Q: What does rev-vdW-DF2 give for adsorbed CH3 on Mo(110) with preadsorbed Cl at 8.9 atoms/nm² (lateral cell area: 1.12 nm²) (remark: the layer rearranges into a higher form than its reference, and a lower one may exist)?
A: The net Bader charge of the adsorbate is -0.41 e, the adsorption-induced work function change is -0.09 eV and the highest adsorbate normal-mode frequency (harmonic approximation) is 3012 cm^-1.

Task: estimate the rev-vdW-DF2 result for C2H5 on the (111) surface of rhodium precovered with 3.0 PF3 species per nm² (lateral cell area: 1.01 nm²).
Answer: net Bader charge of the adsorbate -0.04 e, adsorption-induced work function change -0.24 eV and highest adsorbate normal-mode frequency (harmonic approximation) 2983 cm^-1

Task: estimate the rev-vdW-DF2 result for CHCCCHCCHO adsorbed on Ir(100).
Answer: net Bader charge of the adsorbate -1.02 e, ΔΦ upon adsorption (1 adsorbate per 1.19 nm²) -0.89 eV and highest adsorbate normal-mode frequency (harmonic approximation) 3036 cm^-1